DFT results

Within HSE06 ΔSCF on r²SCAN geometries, a complex of a substitutional Sn atom and a Na interstitial defect (Sn_{Si}–Naᵢ) in diamond cubic silicon (Fd3̄m) (charge +1, atom: Na with 9 Si at 2.51 to 2.80 Å and 1 Sn at 2.83 Å, part of the defect) (remark: such values missed their lab check, which had only other elements; one k-point can split like atoms by about 0.3 eV) is found to have a Na 1s core-level binding energy shift relative to interstitial Na in charge state +1 of 0.01 eV.
Within HSE06 ΔSCF on r²SCAN geometries, S on O's site next to interstitial Na in α-quartz SiO2 (P3221) (charge -1, atom: Na with 7 O at 2.29 to 2.96 Å, 1 S at 2.54 Å and 2 Si at 2.94 to 2.96 Å, part of the defect) (remark: such values missed their lab check, which had only other elements) is found to have a Na 1s core-level binding energy shift relative to interstitial Na in charge state +1 of -2.21 eV.
A complex of Na at the Zn position and an O monovacancy (Na_{Zn}–V_{O}) in zincite (zinc oxide) (charge +1, atom: Na with 3 O at 2.15 to 2.18 Å, part of the defect) was studied in HSE06 ΔSCF on r²SCAN geometries (remark: such values missed their lab check, which had only other elements), where its Na 1s core-level binding energy shift relative to substitutional Na on the Zn site in charge state -1 equals 1.99 eV.